At the PBEsol level, the band of the antisymmetric Hf-N stretch of N bonded to two C and Hf (mixed with the rock of CH3 bonded to N; one mode per cell) at the reacting site after the step N-H* + Hf(NMe2)4 → N-Hf(NMe2)3* + HNMe2 on β-Si3N4(10-10) with surface densities of 4.5 nm⁻² for NH2 and 4.5 nm⁻² for NH (1.3 nm² cell) (remark: such values missed their lab check in r2SCAN+rVV10; the product may have lower forms; less sure, as it couples to atoms that were held) shows a harmonic wavenumber of 495 cm-1.